DFT results

| Formula | Case | Functional | Remark | Result |
|---|---|---|---|---|
| Si(100)-(2×1) with H-Si-Si-H surface dimers | reaction Si-H* + ZrCl4 → Si-ZrCl3* + HCl (ligand exchange on a hydrogen-ended surface), 1.18 nm² cell | r²SCAN+rVV10 | not checked against measurements | adsorption energy before reaction (negative if bound) -0.47 eV; reaction energy (from the separated reactants to the separated products) 1.39 eV; reaction energy (from the separated reactants to the adsorbed products, before desorption) 0.98 eV; desorption energy of the gaseous product 0.42 eV |
| α-cristobalite SiO2(101) at a single-silanol coverage of 4.9 groups/nm² | etch step (*O)3SiBr + HF(g) → (*O)2SiBrF + *OH (HF breaking the Si-O back bond), 1.63 nm² cell | RPBE//r²SCAN+rVV10 | not checked against measurements | adsorption energy before reaction (negative if bound) -0.31 eV; reaction energy (from the separated reactants to the product) 1.34 eV; reaction energy (from the separated reactants to the product, at the best site found) -0.08 eV |